Computed values

According to ωB97M-V/C-PCM//B3LYP-D4, OH⁻ attack on the Si-B bond of the SiF3-BH3⁻ cluster, a model of B-doped Si, in water (with 3 extra explicit water molecules and 1 M etchant, via an associative route) (remark: this method missed its lab check; in ωB97M-V/SMD it lies below a neighboring minimum, so is no barrier from that side; continuum solvation is poor at so high a charge) has a Gibbs energy of the fourth transition state relative to the separated reactants (Si-B breaks, 25 °C) of 4.6 kJ/mol.